Cu3Ag (C2/m) was studied in r2SCAN meta-GGA, where its ε″ (interband, 3 eV) equals 6.0 and its ε″ (interband, 5 eV) equals 5.2.
La3Au2In4 (C2/m) was studied in r2SCAN meta-GGA, where its ε″ (interband, 0.5 eV) equals 32, its ε″ (interband, 0.75 eV) equals 21, its ε″ (interband, 1 eV) equals 36, its ε″ (interband, 1.25 eV) equals 34, its ε″ (interband, 1.5 eV) equals 30 and its ε″ (interband, 2 eV) equals 23.
V2Ru3 (I4/mmm) was studied in r2SCAN meta-GGA, where its ε″ (interband, 0.5 eV) equals 63, its ε″ (interband, 0.75 eV) equals 82, its ε″ (interband, 1 eV) equals 77, its ε″ (interband, 1.25 eV) equals 54, its ε″ (interband, 1.5 eV) equals 47 and its ε″ (interband, 2 eV) equals 52.
Within r2SCAN meta-GGA, Zr4ZnGa (I422) is found to have an ε″ (interband, 3 eV) of 12 and an ε″ (interband, 5 eV) of 7.4.
La5Pd2Ge5 (C2/m) was studied in r2SCAN meta-GGA, where its ε″ (interband, 3 eV) equals 13 and its ε″ (interband, 5 eV) equals 8.4.
Zr6GaP2 (P-62m) was studied in r2SCAN meta-GGA, where its ε″ (interband, 0.5 eV) equals 46, its ε″ (interband, 0.75 eV) equals 29, its ε″ (interband, 1 eV) equals 28, its ε″ (interband, 1.25 eV) equals 35, its ε″ (interband, 1.5 eV) equals 35 and its ε″ (interband, 2 eV) equals 25.
ordered LaIn0.2Ga0.8 (P4/mmm) was studied in r2SCAN meta-GGA, where its ε″ (interband, 3 eV) equals 10 and its ε″ (interband, 5 eV) equals 6.7.
Within r2SCAN meta-GGA, FePt2Au (R-3m) is found to have an ε″ (interband, 0.5 eV) of 84, an ε″ (interband, 0.75 eV) of 62, an ε″ (interband, 1 eV) of 54, an ε″ (interband, 1.25 eV) of 39, an ε″ (interband, 1.5 eV) of 24 and an ε″ (interband, 2 eV) of 19.
ordered ZrTa0.5Nb0.5Ge (Immm) was studied in r2SCAN meta-GGA, where its ε″ (interband, 3 eV) equals 15 and its ε″ (interband, 5 eV) equals 10.
Within r2SCAN meta-GGA, ZrTi5C3 (C2/m) is found to have an ε″ (interband, 3 eV) of 12 and an ε″ (interband, 5 eV) of 9.3.
V4Mn3Fe (Pmmm) was studied in r2SCAN meta-GGA, where its ε″ (interband, 0.5 eV) equals 38, its ε″ (interband, 0.75 eV) equals 32, its ε″ (interband, 1 eV) equals 28, its ε″ (interband, 1.25 eV) equals 20, its ε″ (interband, 1.5 eV) equals 19 and its ε″ (interband, 2 eV) equals 19.
Within r2SCAN meta-GGA, MgIr2Ge (P4/mmm) is found to have an ε″ (interband, 3 eV) of 16 and an ε″ (interband, 5 eV) of 7.5.
Within r2SCAN+rVV10, CsCl-type yttrium monoantimonide is found to have an ε″ (interband, 0.5 eV) of 59, an ε″ (interband, 0.75 eV) of 32, an ε″ (interband, 1 eV) of 14, an ε″ (interband, 1.25 eV) of 7.5, an ε″ (interband, 1.5 eV) of 5.5 and an ε″ (interband, 2 eV) of 8.8.
Within r2SCAN meta-GGA, Dy2NiAs2 (P63/mmc) is found to have an ε″ (interband, 0.5 eV) of 1.8, an ε″ (interband, 0.75 eV) of 8.1, an ε″ (interband, 1 eV) of 15, an ε″ (interband, 1.25 eV) of 26, an ε″ (interband, 1.5 eV) of 16 and an ε″ (interband, 2 eV) of 9.8.
Y2NbPt9 (P4/mmm) was studied in r2SCAN meta-GGA, where its ε″ (interband, 3 eV) equals 25 and its ε″ (interband, 5 eV) equals 10.
Y2Ni3Ge4 (Cmce) was studied in r2SCAN meta-GGA, where its ε″ (interband, 3 eV) equals 13 and its ε″ (interband, 5 eV) equals 9.9.
Within r2SCAN meta-GGA, SrPt3Ge (I4mm) is found to have an ε″ (interband, 0.5 eV) of 22, an ε″ (interband, 0.75 eV) of 35, an ε″ (interband, 1 eV) of 44, an ε″ (interband, 1.25 eV) of 47, an ε″ (interband, 1.5 eV) of 34 and an ε″ (interband, 2 eV) of 22.
Within r2SCAN meta-GGA, YNi2Sn2 (I4/mmm) is found to have an ε″ (interband, 0.5 eV) of 42, an ε″ (interband, 0.75 eV) of 26, an ε″ (interband, 1 eV) of 13, an ε″ (interband, 1.25 eV) of 13, an ε″ (interband, 1.5 eV) of 10 and an ε″ (interband, 2 eV) of 9.2.
Ni4AuSe8 (F-43m) was studied in r2SCAN meta-GGA, where its ε″ (interband, 0.5 eV) equals 21, its ε″ (interband, 0.75 eV) equals 44, its ε″ (interband, 1 eV) equals 28, its ε″ (interband, 1.25 eV) equals 30, its ε″ (interband, 1.5 eV) equals 20 and its ε″ (interband, 2 eV) equals 14.
NbPd2Cu2 (C2/m) was studied in r2SCAN meta-GGA, where its ε″ (interband, 0.5 eV) equals 21, its ε″ (interband, 0.75 eV) equals 29, its ε″ (interband, 1 eV) equals 41, its ε″ (interband, 1.25 eV) equals 39, its ε″ (interband, 1.5 eV) equals 35 and its ε″ (interband, 2 eV) equals 26.
Within r2SCAN+rVV10, Y8Ge3AsTe3 (R-3m) is found to have an ε″ (interband, 0.5 eV) of 25, an ε″ (interband, 0.75 eV) of 8.9, an ε″ (interband, 1 eV) of 8.9, an ε″ (interband, 1.25 eV) of 8.8, an ε″ (interband, 1.5 eV) of 11 and an ε″ (interband, 2 eV) of 12.
Within r2SCAN meta-GGA, CuAgIn2 (Imm2) is found to have an ε″ (interband, 0.5 eV) of 29, an ε″ (interband, 0.75 eV) of 50, an ε″ (interband, 1 eV) of 43, an ε″ (interband, 1.25 eV) of 45, an ε″ (interband, 1.5 eV) of 31 and an ε″ (interband, 2 eV) of 23.
Within r2SCAN meta-GGA, La2SbS5 (Pbam) is found to have an ε″ (interband, 3 eV) of 7.4 and an ε″ (interband, 5 eV) of 12.
Within r2SCAN meta-GGA, Pd9PtGa2 (P4/mmm) is found to have an ε″ (interband, 3 eV) of 12 and an ε″ (interband, 5 eV) of 6.1.